DFT results

formula; system; theory; remark; NQCC C_Q for ¹⁷O [MHz]
a-GaZnO (Ga:Zn = 2:1); "O atom (bonded to 2 Ga and 1 Zn; 3.00 Å from the defect) at an O vacancy (charge 0; the missing O was bonded to 2 Ga and 1 Zn; nearest metals Ga at 1.4 Å, Ga at 1.7 Å, Zn at 2.1 Å, Ga at 3.5 Å and Ga at 3.8 Å)"; HSE06 on r2SCAN geometries; "such values missed their lab check; a learned potential made the glass"; 5.21
amorphous In-Ga oxide (In:Ga = 1:2); O atom (bonded to 1 In and 2 Ga at 1.88 to 2.15 Å), defect-free, quenched sample 3; HSE06 on r2SCAN geometries; "such values missed their lab check; a learned potential made the glass; the sign means little, as η is near 1"; 5.25
a-InGaO (In:Ga = 1:5); "O atom (bonded to 3 Ga; 3.82 Å from the defect) at an O vacancy holding one H (charge +1; as H on metal; the missing O was bonded to 3 Ga; nearest metals Ga at 1.8 Å, Ga at 1.9 Å, Ga at 2.2 Å, Ga at 3.6 Å and Ga at 3.8 Å)"; LAK on r2SCAN geometries; "such values missed their lab check; a learned potential made the glass"; 4.81